compound  space group  system  theory  remark  mean density of states in a window of roughly ±0.4 eV centred on E<sub>F</sub> [states/eV per atom]
Si2CSn  Cm  -  LAK  -  0.143
Cu<sub>3</sub>Ni  Pm-3m  -  PBEsol  -  0.552
ordered TiTa<sub>0.5</sub>Nb<sub>0.5</sub>Al<sub>6</sub>  Pmmm  -  rSCAN  -  0.291
AgAl  Pm  point defect V<sub>Ag</sub>[0] (site 4 of 4), 32-site supercell  r2SCAN  -  0.304
MoP (molybdenum phosphide)  P-6m2  point defect Se<sub>P</sub>, 12.5% Se doping, -0.8% biaxial strain in the (0001) plane  PBEsol  -  0.385
4H(b)-tantalum diselenide  -  -  LDA  doubtful  0.544
Hf<sub>3</sub>Si<sub>2</sub>  P4/mbm  point defect Zr<sub>Hf</sub> (6-fold site), on 1 of 18 sublattice sites  r2SCAN  -  0.623
Pd<sub>4</sub>Ni<sub>2</sub>Ge<sub>3</sub>  Amm2  -  PBEsol  doubtful: the k-mesh, or the interpolation on it, may be too coarse  0.303
Zr<sub>2</sub>Si (dizirconium silicide)  I4/mcm  point defect Ta<sub>Zr</sub>, doped with 6.25% tantalum  PBEsol  -  0.530
ordered Zr<sub>0.5</sub>Ti<sub>0.5</sub>N  R-3m  vanadium substituting for Ti, doped with 14.3% vanadium  optB88-vdW  -  0.425
NaAgSc2Te4  P4/mmm  -  AM05  -  0.316
WTaO<sub>4</sub>  P-42<sub>1</sub>m  -  PBE  -  0.383
Nb2CN  P4/mmm  -  PBE  -  0.452
Li<sub>9</sub>Al<sub>4</sub>  P-1  point defect Ga<sub>Al</sub> (site 1 of 2), on 1 of 8 sublattice sites  PBE  -  0.258
ordered NiSn<sub>0.25</sub>Si<sub>0.75</sub>  Pmm2  -  rSCAN  -  0.308
ordered TiGa<sub>0.5</sub>Al<sub>0.5</sub>  Cmmm  point defect V<sub>Ga</sub>[0], 32-site supercell  LDA  -  0.824
AlNbTe<sub>4</sub>  -  freestanding sheet  PBE  -  0.419
NbSi<sub>3</sub>C<sub>4</sub>  R3m  -  rev-vdW-DF2  doubtful: the average over energy may be far from the value at the Fermi level itself, and can even change the other way  0.289
TaWS<sub>2</sub>Se<sub>2</sub>  P-6m2  point defect In<sub>Ta</sub>, on 1 of 4 sublattice sites  rev-vdW-DF2  -  0.281
NaCl-type tin monophosphide  -  -  LAK  doubtful  0.298
Mo<sub>3</sub>ReTe<sub>8</sub>  Pmm2  point defect Mo<sub>Te</sub>[0] (site 4 of 4), 24-site supercell  SCAN  -  0.411
W (tungsten)  -  point defect Cr<sub>W</sub>, on 1 of 32 sublattice sites  r2SCAN  -  0.425
CoNiSi4  R-3m  Ge substituting for Si (4-fold site), 25% Ge  LDA  -  0.214
TiIrO<sub>4</sub>  Cmmm  point defect F<sub>O</sub> (next to 1 Ir and 2 Ti), on 1 of 16 sublattice sites  PBE  -  0.347